crystal, symmetry, method, remark, result
potassium calcium plutonium bromide (KCaPu2Br8), P2/m, r²SCAN+U, -, magnetisation 0.29 T; spin polarisation at Fermi level 100 %
EuHg2 intermetallic, P6/mmm, r2SCAN, -, elastic constant (C11) 96.5 GPa; elastic constant (C12) 47.9 GPa; elastic constant (C13) 24.1 GPa; elastic constant (C33) 40.9 GPa; elastic constant (C44) 10.8 GPa
ZrZnGa, P63/mmc, r2SCAN, -, colour CIELAB (L*) 75; colour CIELAB (a*) 2; colour CIELAB (b*) 4; colour CIELAB (C*) 4
CaCuIn3 intermetallic, I4mm, r2SCAN, -, nearest neighbours (Cu–In) 2.53 Å; nearest neighbours (Ca–Cu) 3.37 Å
RbTl2AgBr4, Cmcm, r²SCAN+rVV10, -, volume 34.8 Å³ per atom
potassium gold plutonium telluride (K2Au2PuTe4), C2/m, r²SCAN+rVV10, -, net moment 0.00 μB per atom
barium titanium molybdenum oxide (Ba3Ti2MoO9), C2/m, r²SCAN+U, -, gap slope with pressure -11.7 meV/GPa; calculated gap slope with log volume 2.06 eV; calculated least direct gap slope with log volume 1.98 eV; log moment slope with log volume 0.43; hydrostatic bulk modulus 176 GPa
BaSr2S3, P-3m1, r²SCAN+rVV10, -, electron mass (in the ab plane) 0.43 m_e; electron mass (along c) 0.46 m_e
NiTeO4, Imma, r²SCAN+U, -, "electrons per atom (filled shells, O 2p) 5.0; band centre from the valence band top (filled shells, O 2p) -3.29 eV"
Ca3Cu4Ga2, C2/m, r2SCAN, -, colour CIELAB (L*) 82; colour CIELAB (a*) -1; colour CIELAB (b*) 2; colour CIELAB (C*) 2
ordered Zr0.75Ti0.25Zn2, R3m, r2SCAN, -, net moment 0.39 μB per atom
La2Zn3Ge, Pmm2, r2SCAN, "metallic, and in good metals electrons carry most of the heat", bulk over shear modulus 2.06; longitudinal sound speed 4.11 km/s; transverse sound speed 2.23 km/s; mean sound speed 2.49 km/s; Debye temperature 259 K; minimum lattice thermal conductivity 0.58 W/(m K)